Calculated properties

| formula | space group | expt. | functional | remark | result |
|---|---|---|---|---|---|
| alpha-elemental tin | - | a = 6.46 Å (gray tin, diamond, 298 K), density 5.75 g/cm³ (grey tin, 293 K) | DFT (PBEsol) | - | length of lattice vector a 6.523 Å; volumetric mass density 5.683 g/cm^3; average distance from each atom to its closest neighbor 2.824 Å; shortest Sn nearest-neighbor distance 2.824 Å |
| monoclinic ordered Si₁.₅Ge₀.₅C | No. 8 | - | PET-MAD-S 1.6 (machine-learned potential) | without LO-TO splitting | maximum zone-center phonon frequency (no LO-TO splitting) 800 cm-1 |